Calculated properties

r2SCAN+rVV10//rev-vdW-DF2 predicts that CH₃CCH adsorption on Si-terminated MnP-type RhSi(011), axes ordered b < a < c (remark: the same calculation in rev-vdW-DF2 missed its lab check on binding energies) has a harmonic Gibbs free energy of adsorption at 10 Pa and 200 °C of -0.93 eV, a harmonic Gibbs free energy of adsorption at 10 Pa and 300 °C of -0.65 eV and a harmonic Gibbs free energy of adsorption at 10 Pa and 400 °C of -0.38 eV. rev-vdW-DF2 predicts that Ni/Si-terminated NiSi(111) with one Ni atom 4.0 Å below the surface replaced by Cl (unit cell with b < a < c, Cl leaves the site during geometry optimization) (remark: metastable, as a structure with a displaced host atom lies over 1 eV lower) has a Cl height above the topmost atoms of the clean surface of -3.51 Å, a Cl offset from the lattice site of 0.82 Å, a distance from the chlorine atom to its nearest nickel neighbor of 2.17 Å, a distance from the chlorine atom to its nearest silicon neighbor of 2.34 Å, a Bader net atomic charge Q(Cl) of -0.78 e and a maximal displacement magnitude among host atoms of 0.97 Å. PBEsol ΔSCF on r2SCAN+rVV10 geometries gives a Cl atom (bonded to Zr; accepting 2 H bonds from O) of intact adsorbed ZrCl4 on amorphous HfO₂ bearing 6.7 OH groups per square nanometer (coverage 0.84 × 10¹⁴ cm⁻²) (remark: not checked against measurements; one small patch, and a learned potential made the glass; a bond of the surface opens) a ΔBE(Cl 2p3/2) vs. Cl bonded to Zr in ZrCl₄(g) of -2.55 eV. r2SCAN+rVV10 gives a parallel-plate capacitor of wurtzite-type Al₀.₆₇Sc₀.₃₃N(0001) with both Rh(110) plates grounded (thickness 8 cation layers, zigzag-chain ordering of the minority cation, fcc-Rh strained to the film's in-plane lattice, single domain, abrupt interfaces, P pointing from the first layer to the last) (remark: not checked against measurements; the electrode is strained by up to 5.0%) a cation–anion polar displacement along the film normal in cation plane 7 of 0.46 Å and a cation–anion polar displacement along the film normal in cation plane 8 of 0.49 Å. r2SCAN+SOC + Boltzmann transport predicts that hexagonal close-packed rhenium (remark: the phonons aren't converged; the lattice has imaginary phonons at 295 K in one or more functionals) has a phonon-limited electrical resistivity along a at 373 K of 21.9 μΩ-cm, a ρph along the c axis at 373 K of 17.9 μΩ-cm and a ρph,avg at 373 K (average over directions) of 20.4 μΩ-cm. r2SCAN+rVV10 gives the etch step (*N)3SiF + HF(g) → (*N)2SiF2 + *NH (HF breaking the Si-N back bond) on NH₂/NH-terminated a-Si₃N₄ (4.3 NH₂ nm⁻², 4.3 NH nm⁻²) (site: Si, initial bonds: F 1.60 Å, N 1.73 Å, N 1.76 Å, N 1.78 Å, bond broken: 1.78 Å, cell area: 1.16 nm²) (remark: one patch of a glass that a learned potential made; one site of one small amorphous model; the surface is metastable, as it has a lower form) a Hirshfeld charge at the saddle point on the Si atom taking part in the reaction of 0.52 e, a Hirshfeld charge at the saddle point on the F atom taking part in the reaction of -0.24 e and a Hirshfeld charge at the saddle point on the H atom taking part in the reaction of 0.07 e. LAK on r2SCAN geometries gives an O atom (bonded to 1 In, 1 Ga and 2 Zn; 3.83 Å from the defect) at an O vacancy holding one H (charge -1; as H on metal; the missing O was bonded to 2 In, 1 Ga and 1 Zn; nearest metals In at 1.3 Å, In at 2.1 Å, Ga at 2.3 Å, Zn at 2.7 Å and Ga at 3.4 Å) in InGaZnO₄ quenched into the amorphous state at 3 K ps⁻¹ (remark: such values missed their lab check; a learned potential made the glass; metals trap two of the electrons, and in HSE06 such forms are almost never as stable as charge +1) a ¹⁷O NMR quadrupolar coupling parameter C_Q of -2.42 MHz. CCSD(T)//ωB97X-D3(BJ) gives the gas-phase dissociative ionization e⁻ + InH3(OMe2) → InH2(OMe2)⁺ + H + 2 e⁻ (remark: not checked against measurements) a thermochemical threshold Eth(0 K) of 8.69 eV. transition-state theory on r2SCAN+rVV10 gives tetrakis(ethylmethylamido)hafnium adsorbed on a full inhibitor layer of bis(dimethylamino)dimethylsilane (bound by SiMe2(NMe2)2 → SiC6H17N2* + ½ H2; 1.9 per nm²), less one molecule per cell, on Ru(0001) (clean surface) (A = 1.57 nm², P = 10 Pa) (remark: not checked against measurements; with estimated vibrations) a log10 of the equilibrium fractional coverage by the intact molecule at 250 °C, ignoring reactions of -3.7. r2SCAN+SOC + Boltzmann transport with a constant relaxation time gives hexagonal BaMo₃Se₃ (No. 176) (r2SCAN-relaxed structure) (remark: the same calculation in r2SCAN missed its lab check on Hall coefficients for a constant mean free path; the mean Hall coefficient's sign depends on the scattering that is assumed; may not be converged; so anisotropic that a polycrystal's value can lie far from the mean) an ordinary low-field Hall coefficient RH for B ∥ a at 295 K (negative for electrons) of -3.03 ×10⁻¹⁰ m³/C, an ordinary weak-field Hall coefficient at 295 K with the field along the c axis (negative for electron-like carriers) of 51.4 ×10⁻¹⁰ m³/C and an ordinary Hall coefficient R0 in the weak-field limit at 295 K, averaged over directions (negative for electron-like carriers) of 15.1 ×10⁻¹⁰ m³/C. ωB97M-V//ωB97X-D3(BJ) predicts that the gas-phase dissociation ZrCp(NMe2)3⁻ → Zr(NMe2)3 + Cp⁻ (remark: not checked against measurements; the ion is at best metastable) has a dissociation energy D_0 of 2.23 eV. HSE06 on r2SCAN geometries predicts that an O atom (bonded to 3 Ga; 2.77 Å from the defect) at an O vacancy holding one H (charge +1; as H on metal; the missing O was bonded to 1 In and 2 Ga; nearest metals Ga at 1.7 Å, In at 2.0 Å, Ga at 2.8 Å, Ga at 2.9 Å and Ga at 3.3 Å) in amorphous In-Ga-Zn oxide (In:Ga:Zn = 2:3:1) (remark: such values missed their lab check; a learned potential made the glass) has a ¹⁷O NMR quadrupolar coupling parameter C_Q of 5.41 MHz. DFT-PBEsol gives the polar Pca2₁ phase of HfO₂ with 3.12 cat.% In and 3.12 cat.% Ta (mechanically free, single SQS configuration Hf₃₀InTaO₆₄, uniform polarization flip, spacer layers turn polar and polar layers turn into spacers) (remark: the same calculation in r2SCAN+rVV10 missed its lab check; real films switch at far lower fields) an intrinsic coercive field from max. dE/dP along the path, forward switching of 15.0 MV/cm and an Ec (intrinsic, max. path slope, backward) of 15.1 MV/cm. r2SCAN+rVV10 gives the reaction O-[C5H13O2Si]* + Ru(EtCp)2 → O-Ru(EtCp)* + [C5H13O2Si]EtCp* (Ru(EtCp)2 = bis(ethylcyclopentadienyl)ruthenium) at a full inhibitor layer of trimethoxy(propyl)silane (bound by Si(nPr)(OMe)3 + H* → SiC5H13O2* + CH4O; 2.3 per nm²), less one molecule per cell, on hydroxylated m-ZrO₂(1̄11), bridging OH coverage 4.5 nm⁻² (slab cell with a surface area of 1.33 nm²) a Si–C distance of the forming or breaking bond in the activated complex of 2.06 Å, a Ru–O distance of the forming or breaking bond in the activated complex of 2.07 Å, a Si–O distance of the forming or breaking bond in the activated complex of 2.34 Å, a reacting Ru-C distance at the transition state, shortest of 5 of 2.26 Å and a reacting ruthenium–carbon distance at the transition state, longest of 5 of 3.84 Å. RPBE//PBE0-D3(BJ) predicts that the gas-phase reaction Zn(N(CH3)2)(C2H5) → Zn(N(CH3)2) + C2H5 (remark: not checked against measurements) has a reaction enthalpy at 298 K of 242.7 kJ mol⁻¹. B3LYP-D4/C-PCM with no outer waters predicts that [Ge(H₂PO₄)₂(OH)₂(H₂O)] dissolved in water (trigonal bipyramidal, singlet, ligand bound by 2 phosphoryl O, protonated at phosphoryl O ×4; ligand, in any protonation state: phosphate) has a shortest bond length from Ge to the ligand's phosphoryl O of 1.826 Å, a longest bond length from Ge to the ligand's phosphoryl O of 1.875 Å, a minimum germanium–oxygen bond length to an OH ligand of 1.762 Å, a longest Ge–OH bond length of 1.782 Å and a distance between germanium and the coordinated water oxygen of 2.083 Å. CCSD(T)//ωB97X-D3(BJ) gives dissociative electron capture by gaseous InF₂(NH₂) to give InF(NH₂) + F⁻ (remark: not checked against measurements) a thermochemical threshold Eth(0 K) of 1.34 eV. r2SCAN ΔSCF on r2SCAN+rVV10 geometries gives an S atom (bonded to H and C, and to Cu of the surface) of intact adsorbed PhSH on bare Cu(111) slab (coverage 1.14 × 10¹⁴ cm⁻²) (remark: its lab check passed, but had no case like this) a S 2p3/2 core-level binding energy relative to EF (calibrated against one experimental peak) of 163.99 eV. DFT-HSE06 predicts that N on C's site next to interstitial H in C (Fd-3m) (charge +1, spin 1/2, about C3v symmetry, nucleus: N with 1 H at 1.07 Å and 3 C at 1.49 Å, part of the defect, 2.27 Å from the atom with the most spin) has an a_iso(¹⁴N) of 57.6 MHz, a ¹⁴N anisotropic hyperfine constant b (A∥ = a + 2b) of 15.9 MHz, a ¹⁴N NQCC of -2.62 MHz, an asymmetry parameter of the electric-field-gradient (EFG) tensor of 0.00, a site spin magnetisation (Voronoi-cell integration) of 0.229 electrons and a spin-up minus spin-down s occupation in the atom's PAW sphere of 0.021 electrons. rev-vdW-DF2//r2SCAN+rVV10 predicts that the reaction O-H* + Ru(tmm)(CO)3 → O-Ru(CO)3(tmm·H)* (Ru(tmm)(CO)3 = tricarbonyl(trimethylenemethane)ruthenium) at a full inhibitor layer of CF3COOH (bound by CF3COOH + OH* → C2O2F3* + H2O; 3.4 per nm²) on amorphous SiO2 with 4.1 OH per nm² (1.45 nm² cell) (remark: not checked against measurements; a higher saddle may lie on the way; from a constrained structure, not a true saddle; one patch of a glass that a learned potential made; the slab has a lower form) has an energy of the transition state with respect to the separated reactants of 1.51 eV, a barrier height measured from the adsorbed state of 2.02 eV and an inhibitor-induced shift in transition-state energy (inhibited minus uninhibited surface, each at its best site) of 1.28 eV. ωB97M-V/SMD//B3LYP-D4 gives the Si-O hydrolysis step in acidic wet etching of SiO₂ (modeled by the Si(OSiH₃)₂(OCH₃)-OSiH₃ cluster) with aqueous H₃O⁺ (3 extra explicit H2O, [etchant] = 1 M, associative pathway) (remark: this method missed its lab check; probably too high, as the hydronium must stay beside the bond) a ΔGRC relative to isolated reactants (T = 25 °C) of 34.7 kJ mol⁻¹, a G(TS1) − ΣG(isolated reactants) at 25 °C (Si–O bond formation and 2 H transfers) of 88.7 kJ mol⁻¹, a free-energy difference at 25 °C (first intermediate, an adduct, minus separated reactants) of 85.2 kJ mol⁻¹, a second-intermediate free energy referenced to the free reactants (adduct, 25 °C) of 81.6 kJ mol⁻¹, a free energy of the second transition state (Si–O bond breaking) relative to the isolated reactants at 25 °C of 82.8 kJ mol⁻¹ and a G(product complex) − G(separated reactants) at 25 °C of 50.0 kJ mol⁻¹. DFT-r2SCAN gives a free-standing 1.15 nm thick (111) film of Al (Fm-3m) (5 atomic layers) (remark: this method missed its lab check on elements' work functions) a work function Φ of 4.14 eV. r2SCAN+rVV10 predicts that defective TiO₂ (structure type α-PbO₂) with 1 O missing and 2 Ti substituted by Lu in 8 f.u. (most stable configuration found, fully relaxed cell) (remark: this method missed its lab check; the α-PbO2-type cell is probably only metastable; the α-PbO2-type cell is partly reconstructed; these methods wrongly put other TiO2 phases below rutile; the α-PbO2-type cell's phonons weren't tested) has an E_rel (rutile reference) of -72.4 meV per formula unit. r2SCAN+rVV10 gives AlMe3 adsorbed on fluorinated wurtzite ZnO(10-10), with 11.9 F per nm² (coverage 0.75 per nm², intact) (remark: not checked against measurements; counts from the monomer, though the vapour can be largely dimers; the surface is metastable, as it has a lower form; a bond of the surface opens) an adsorption energy E_ads (negative = exothermic) of -1.64 eV. HSE06 on r2SCAN geometries predicts that 4H-SiC (P63mc) with Te on 2.78% of the Si sites (1.3×10²¹ cm⁻³) (periodic array of neutral dopants, site beside 4 C (quasi-cubic), at the undoped r2SCAN lattice, site symmetry m, no spin-orbit coupling) (remark: not checked against measurements; another form is close in energy, and other methods may prefer it) has a VBM energy of the doped crystal relative to the pristine VBM, after alignment at the host cores of -0.051 eV, an unfolded spectral weight of the valence band maximum of 97 % and a proportion of the VBM wavefunction residing on Te of 1.0 %. DFT-r2SCAN predicts that Gd-doped wurtzite Ga₀.₇₅Sc₀.₂₅N with Gd on 2.08% of cation sites (zero stress, one Ga₃₅Sc₁₂GdN₄₈ special quasirandom structure (SQS)) (remark: not checked against measurements) has a static relative permittivity εr normal to c at constant strain of 10.63 and a κ33 (static, fixed strain) of 12.87. TASK on r2SCAN geometries predicts that SiC (polytype 4H, P63mc) with 7.6×10²⁰ cm⁻³ of Sb impurities at 1.56% occupancy of the Si sublattice (periodic supercell, dopant charge state q = 0, h site next to 4 C, undoped r2SCAN cell parameters, site point group 3m, SOC not included) (remark: not checked against measurements; another form is close in energy, and other methods may prefer it) has a doped-to-undoped band velocity ratio at the Fermi surface, corrected for supercell band folding of 0.98, a spectral weight of the unfolded band at the Fermi surface of 98 %, a Sb character of the band at the Fermi surface of 7.2 % and a site-projected band weight at the Fermi surface (replaced atom, before doping) of 1.1 %. r2SCAN+rVV10 + transition-state theory with a kT/h prefactor gives a threefold-coordinated Si atom bonded to two Ge and one O close to the interface between a HfO₂/SiO₂ bilayer and Si₀.₇₅Ge₀.₂₅(001) epitaxially strained to Si (0.4 Å into the Si0.75Ge0.25 from interface 4, the lower (001) face of Si0.75Ge0.25 against SiO2, total charge 0, reaction: among the atoms of Si-Cl + H2O, a step that breaks Si-Cl and forms Si-O, Hf-Cl and Cl-H) (remark: one path at one site in one model; a more direct path may be much lower; the reactants have a lower arrangement; not checked against measurements) a log10(k_forward [s⁻¹]), ZPE included, at 125 °C of 9.2 and a log10(k_forward [s⁻¹]), ZPE included, at 400 °C of 10.9. CCSD(T)//ωB97X-D3(BJ) predicts that the gas-phase dissociative electron attachment e⁻ + Zr(NH2)2(NMe2) → Zr(NH2)2⁻ + NMe2 (remark: not checked against measurements) has a thermochemical threshold Eth(0 K) of 3.49 eV. DFT-r2SCAN predicts that ZrO₂ in the antipolar Pbca structure with a cation-site Te doping level of 3.12% (zero stress, one Zr₃₁TeO₆₄ special quasirandom structure (SQS)) (remark: not checked against measurements) has a relative energy (polar Pca2_1 phase = 0) of -5.7 meV per formula unit. DFT-PBEsol gives titanium-vacancy-assisted migration of titanium-site rhenium in hexagonal close-packed titanium (path: the lowest for long-range travel within one plane) (remark: a rival form or path lies close; this method missed its lab check) a lowest eigenvalue of the saddle-point elastic dipole tensor relative to the orientation-averaged ground state (positive for lattice expansion) of -5.0 eV, a middle principal value of the elastic dipole difference between the transition state and the orientational average of the ground state, positive for expansion of -0.7 eV and a largest eigenvalue of ΔPij = Pij(saddle) − ⟨Pij(ground state)⟩ averaged over orientations (positive for lattice expansion) of 4.0 eV. DFT-HSE06 gives an O atom (bonded to 4 Al at 1.87 to 2.25 Å; 2.5 Å into the amorphous Al2O3 from the interface) in a stack of a-Al₂O₃-coated a-InGa₃Zn₂O₈ (remark: one small model of the interface) a net charge on O from ground-state IAO population analysis of -0.86 e.